Computed values

| Crystal | Functional | In-N internuclear distance to the outgoing ligand in the undissociated reactant [angstrom] | Total bond order to the leaving ligand (Wiberg-Mayer analysis) | Relaxed force constant of the breaking bond [N/m] | Σq_Bader over the atoms of the leaving ligand, reactant state [e] | Bond snapping energy (electronic, unrelaxed fragments) [kJ mol⁻¹] |
|---|---|---|---|---|---|---|
| gas-phase reaction InCl3(NH2Me) → InCl3 + MeNH2 | PBE0-D3(BJ) | 2.272 | 0.39 | 108 | 0.16 | 158 |